When Ge4Ir4LaSr (P4/mmm) is calculated with r²SCAN, the a is 4.202 Å and the c-axis lattice parameter is 10.67 Å.

When Cu2In2S5Zn (P1) is calculated with r²SCAN, the a is 3.911 Å, the lattice parameter b is 5.475 Å and the c-axis lattice parameter is 10.32 Å.

We ran r²SCAN on Pd substituting for Ni (next to 3 Cr and 9 Ni) in CrNi5 (P-62m) (1 in 30) and found that its a is 4.326 Å, its c-axis lattice parameter is 4.092 Å, its ⟨d⟩ from the doped site to its 12 NNs is 2.541 Å and its volume change per atom is 1.404 %.

We ran r²SCAN on YCu2Zn (Pnma) and found that its a is 6.891 Å, its lattice parameter b is 4.111 Å, its c-axis lattice parameter is 9.360 Å, its crystal density is 7.048 g/cm3, its mean NN distance is 2.556 Å and its shortest interatomic distance is 2.492 Å.

When Ir2NiSi2 (C2/m) is calculated with r²SCAN, the a is 6.804 Å, the lattice parameter b is 3.938 Å, the c-axis lattice parameter is 5.001 Å, the crystal density is 12.38 g/cm3, the mean NN distance is 2.382 Å and the average nearest-neighbor distance around Ni (CN = 6) is 2.450 Å.

We ran r²SCAN on AlMgScY (F-43m) and found that its a is 7.148 Å, its crystal density is 3.367 g/cm3, its mean NN distance is 3.095 Å and its shortest interatomic distance is 3.095 Å.

We ran r²SCAN on Al_{Ni} (14-fold site) in Ni2Ge (dinickel germanide) (P6_3/mmc) (25% Al doping) and found that its a is 4.089 Å, its c-axis lattice parameter is 5.030 Å, its ⟨d⟩ from the doped site to its 14 NNs is 2.662 Å and its volume change per atom is 5.487 %.

We ran r²SCAN on Al_{Ge} (5-fold site) in CaGe3Zn4 (P4/mmm) (1 out of 12) and found that its a is 4.282 Å, its c-axis lattice parameter is 8.127 Å, its ⟨d⟩ from the doped site to its 5 NNs is 2.491 Å and its volume change per atom is 0.055 %.

When S substituting for Te in Cd4Se3Te (Amm2) (1 in 4) is calculated with r²SCAN, the a is 4.385 Å, the lattice parameter b is 8.766 Å, the c-axis lattice parameter is 12.38 Å, the ⟨d⟩ from the doped site to its 4 NNs is 2.555 Å and the volume change per atom is -2.120 %.

As measured, Ge3Y5 (P63/mcm) has a = 8.47, c = 6.35 Å (hexagonal). When Ge3Y5 (P6_3/mcm) is calculated with r²SCAN, the a is 8.497 Å and the c-axis lattice parameter is 6.442 Å.

When HfSi2C3 (P3m1) is calculated with r²SCAN, the a is 3.225 Å and the c-axis lattice parameter is 16.15 Å.

When TiPt4Se5Te5 (P3m1) is calculated with r2SCAN+D3(BJ), the a is 3.851 Å and the c-axis lattice parameter is 27.70 Å.